Calculations on Cu(C$_{2}$H$_{5}$) adsorbed on Al/Cu-terminated η2-CuAl(001) (axes b < c < a) with rev-vdW-DF2 yield a sum of net atomic Bader charges over the adsorbate of -1.02 e, an adsorption-induced work function change at a coverage of one adsorbate per 1.23 nm² of -0.10 eV and a wavenumber of the stiffest harmonic adsorbate mode of 2986 1/cm.
Calculations on SiH$_{3}$CH$_{3}$ adsorbed on CsCl-type RuSi(110), Ru/Si termination, Cl precoverage 7.2 nm⁻² (periodic surface cell of 0.97 square nanometres) with rev-vdW-DF2 (remark: the layer rearranges into a higher form than its reference, and a lower one may exist) yield a sum of net atomic Bader charges over the adsorbate of 0.24 e, an adsorption-induced work function shift Δφ of -0.34 eV and a wavenumber of the stiffest harmonic adsorbate mode of 3037 1/cm.
With rev-vdW-DF2, we obtain for SiHCl3 adsorbed on Si-terminated CoSi2(111) precovered with 5.4 Co per nm² (1.12 nm² cell) (remark: it may split as it lands) a sum of net atomic Bader charges over the adsorbate of -0.06 e, an adsorption-induced work function shift Δφ of -1.01 eV and a wavenumber of the stiffest harmonic adsorbate mode of 2207 1/cm.
Calculations on H$_{2}$O adsorbed on the Si-terminated NiSi$_{2}$(111) surface precovered with 15.6 Si atoms/nm² (periodic surface cell of 1.15 square nanometres) with rev-vdW-DF2 yield a sum of net atomic Bader charges over the adsorbate of -0.04 e, an adsorption-induced work function shift Δφ of 0.06 eV and a wavenumber of the stiffest harmonic adsorbate mode of 3653 1/cm.
With r2SCAN+rVV10, we obtain for atomic Br adsorbed on bare monoclinic HfO2(-111) (coverage 0.76 per nm²) an adsorbate charge state from Bader charge analysis (net charge, electron gain negative) of -0.33 e, an adsorbate-induced shift of the vacuum level of 0.06 eV and an absolute value of the Hirshfeld magnetic moment on the adsorbate of 0.47 μ_B.
Calculations on SiFI on (110)-oriented tetragonal MoSi$_{2}$ with a mixed Mo/Si terminating layer with rev-vdW-DF2 (remark: some starts fell apart, so it may be short-lived) yield a sum of net atomic Bader charges over the adsorbate of -0.22 e, an adsorption-induced work function change at a coverage of one adsorbate per 1.25 nm² of 0.16 eV and a wavenumber of the stiffest harmonic adsorbate mode of 808 1/cm.
With r2SCAN+rVV10, we obtain for octafluorocyclobutane adsorbed on bare wurtzite ZnO(10-10) (molecular adsorbate, areal density 0.75 nm⁻²) an adsorbate charge state from Bader charge analysis (net charge, electron gain negative) of -0.05 e and an adsorbate-induced shift of the vacuum level of -0.10 eV.
Calculations on Al(N(CH3)2) adsorbed on Al-terminated D023-ZrAl3(110) with rev-vdW-DF2 yield a sum of net atomic Bader charges over the adsorbate of -0.28 e, an adsorption-induced work function change at a coverage of one adsorbate per 1.47 nm² of -0.48 eV and a wavenumber of the stiffest harmonic adsorbate mode of 3002 1/cm.
With r2SCAN+rVV10, we obtain for SiMe3(NMe2) adsorbed on bare zinc-blende ZnS(110) (molecular adsorbate, areal density 0.82 nm⁻²) an adsorbate charge state from Bader charge analysis (net charge, electron gain negative) of 0.09 e and an adsorbate-induced shift of the vacuum level of -1.04 eV.
Calculations on CH$_{3}$CCHCCH$_{2}$ adsorbed on the Al-terminated RuAl(100) surface precovered with 7.4 Al atoms/nm² (periodic surface cell of 1.07 square nanometres) with rev-vdW-DF2 yield a sum of net atomic Bader charges over the adsorbate of -2.59 e, an adsorption-induced work function shift Δφ of 0.00 eV and a wavenumber of the stiffest harmonic adsorbate mode of 2949 1/cm.
With r2SCAN+rVV10, we obtain for MgCp2 adsorbed on Si(111), with one Cl on each top Si atom (coverage 0.87 per nm², intact) an adsorbate charge state from Bader charge analysis (net charge, electron gain negative) of 0.02 e and an adsorbate-induced shift of the vacuum level of -0.04 eV.
With rev-vdW-DF2, we obtain for CH$_{2}$CH$_{2}$I adsorbed on the Rh(111) surface precovered with 6.0 × 10^14 Cl atoms/cm² (periodic surface cell of 1.01 square nanometres) a sum of net atomic Bader charges over the adsorbate of 0.17 e, an adsorption-induced work function shift Δφ of -0.40 eV and a wavenumber of the stiffest harmonic adsorbate mode of 3056 1/cm.
Calculations on Ir(C2H4)2Cp adsorbed on Ir(111) precovered with 1.9 (Cp) per nm² (periodic surface cell of 1.61 square nanometres) with rev-vdW-DF2 (remark: the layer has a lower arrangement that the search missed) yield a sum of net atomic Bader charges over the adsorbate of -0.03 e, an adsorption-induced work function shift Δφ of -0.04 eV and a wavenumber of the stiffest harmonic adsorbate mode of 3155 1/cm.
Calculations on AlH(dmap) adsorbed on Ni(111) (dmap: 1-dimethylamino-2-propoxide) with rev-vdW-DF2 (remark: some starts fell apart, so it may be short-lived) yield a sum of net atomic Bader charges over the adsorbate of 0.59 e, an adsorption-induced work function change at a coverage of one adsorbate per 0.85 nm² of -2.12 eV and a wavenumber of the stiffest harmonic adsorbate mode of 3056 1/cm.
Calculations on SiHCl$_{3}$ adsorbed on Si-terminated IrSi(011) (b < a < c) precovered with 5.1 F nm⁻² (periodic surface cell of 1.57 square nanometres) with rev-vdW-DF2 yield a sum of net atomic Bader charges over the adsorbate of 0.11 e, an adsorption-induced work function shift Δφ of -0.25 eV and a wavenumber of the stiffest harmonic adsorbate mode of 1749 1/cm.
Calculations on AlH(CH$_{3}$)$_{2}$ adsorbed on (110)-oriented NiAl with Al/Ni termination after predeposition of 22.4 Ni atoms/nm² (periodic surface cell of 0.94 square nanometres) with rev-vdW-DF2 (remark: the surface itself rearranges; the program warned about an electronic state; the layer rearranges into a higher form than its reference, and a lower one may exist; an adsorbed state may be short-lived; it may split as it lands) yield a sum of net atomic Bader charges over the adsorbate of 0.51 e, an adsorption-induced work function shift Δφ of -0.79 eV and a wavenumber of the stiffest harmonic adsorbate mode of 3014 1/cm.